Simulation summary

We ran HSE06 on La4N2S3 (Pnnm) and found that its calculated energy band gap is 1.95 eV.
We ran r²SCAN on La2In (P63/mmc) and found that its calculated energy band gap is 0.00 eV.
We ran r²SCAN on TiCoGa5 (Cmmm) and found that its calculated energy band gap is 0.00 eV.
We ran r²SCAN+rVV10 on Cd(IO3)2 (Aea2) and found that its calculated energy band gap is 3.08 eV.